Q: What does rVV10 give for S-site Cl (ClS) in Sb2SSe2 (R3m) (site fraction 1/7)?
A: The ΔE_sub is -0.40 eV.